1. α-quartz SiO2 (P3221), Hf on Si's site next to Hf on Si's site, charge +1, spin 1/2, about C1 symmetry: DD-PBE0 on HSE06 geometries net spin on all the Hf atoms -0.02 electrons, net spin on all the O atoms 1.02 electrons, net spin on all the Si atoms 0.00 electrons
2. monoclinic HfO<sub>2</sub> (#14), Nb atom occupying a Hf lattice site adjacent to a Sc atom occupying a Hf lattice site, charge +1, spin 1/2, about C1 symmetry: r2SCAN on HSE06 geometries net spin on all the Hf atoms -0.04 electrons, net spin on all the Nb atoms 0.00 electrons, net spin on all the O atoms 1.05 electrons, net spin on all the Sc atoms -0.01 electrons
3. ordered Hf<sub>0.5</sub>Zr<sub>0.5</sub>O<sub>2</sub> (#7), Y atom occupying a Hf lattice site adjacent to an Y atom occupying a Zr lattice site, polar orthorhombic phase, Hf and Zr in alternate (001) planes, charge -1, spin 1/2, about C1 symmetry: r2SCAN on HSE06 geometries (remark: this charge is never the stable one) net spin on all the Hf atoms -0.03 electrons, net spin on all the O atoms 1.04 electrons, net spin on all the Y atoms 0.00 electrons, net spin on all the Zr atoms -0.01 electrons